Simulation summary

crystal & system & method & remark & solute binding energy relative to a substitutional site in bulk NiAl, negative if bound [eV] \\
\hline
Σ5 (310)[001] symmetric tilt coincidence-site-lattice boundary in CsCl-type NiAl with Si occupying the Ni site & segregation site: most compressed Ni, boundary area per solute atom = 0.78 nm² & r2SCAN & not checked against measurements & -0.15 \\